Calculated properties

Within harmonic transition-state theory on RPBE//rev-vdW-DF2, the reaction TaCp(CO)4* → Ta(cyclo[CCHCHCHCH])(CO)4* + H* on Si-terminated TaSi2(10-12) (remark: the surface itself rearranges) is found to have a log10 of the reverse rate constant in s⁻¹ at 300 °C, per site at unit coverages of 3.3 and a log10 of the reactive sticking coefficient at 300 °C of -25.2.